Crystal, Symmetry, Functional, Resistivity at 300 K [μΩ cm]
TiTaS2, P-6m2, r2SCAN, 18